Crystal & Case & Functional & Remark & Result \\
\hline
a-Ga-Zn-O (cation ratio Ga:Zn = 2:1) & Ga atom (bonded to 4 O at 1.79 to 1.99 Å), pristine, quenched model 3 & LAK on r²SCAN geometries & such values missed their lab check; a learned potential made the glass; the sign means little, as η is near 1 & ⁷¹Ga QCC (C_Q) 20.7 MHz \\
amorphous SiO2 with 1.4 free OH per nm² & one impact of a neutral 25 eV Kr atom, incident along the normal, on a line that passes 0.34 Å from O 0.6 Å below the top and 1.46 Å from Si 1.2 Å below the top, slab at 0 K, depths below the host's highest atom, negative above it & r²SCAN molecular dynamics & one trajectory, not a mean; a learned potential made the glass & projectile depth in the 1.3 fs snapshot -2.81 Å; projectile depth in the 10.3 fs snapshot -2.12 Å; projectile depth in the 19.3 fs snapshot -1.45 Å; projectile depth in the 28.3 fs snapshot -0.85 Å; projectile depth in the 29.8 fs snapshot -0.76 Å; projectile depth in the 43.2 fs snapshot -0.12 Å \\